At the ωB97M-V//r2SCAN+rVV10 level, the reaction O-SiMe2(NMe2)* + MeOH → O-SiMe2(OMe)* + HNMe2 (co-reactant's ligand exchange; following O-H* + SiMe2(NMe2)2 → O-SiMe2(NMe2)* + HNMe2; the grafted Si is bonded to one O of the surface) on α-cristobalite SiO2(101) with 4.9 single silanols per nm² (1.63 nm² cell) (remark: r2SCAN+rVV10 missed its lab check on barriers; a higher saddle may lie on the way; the by-product is still bonded) shows a reverse barrier from the adsorbed products of 0.19 eV.